| Formula | Theory | Remark | Mo-Br separation at the saddle point for the dissociating bond [angstrom] | Magnitude of the imaginary frequency at the transition state in the rigid-slab approximation [cm-1] | net charge on the adsorbate at the saddle point (Bader partitioning) [e] | ΔZPE‡ (forward) [eV] |
|---|---|---|---|---|---|---|
| MoOBr₃(ads) → MoOBr₂(ads) + Br(ads) on the Mo(110) surface | rev-vdW-DF2 | further bonds break past the saddle | 2.87 | 22 | -1.94 | -0.01 |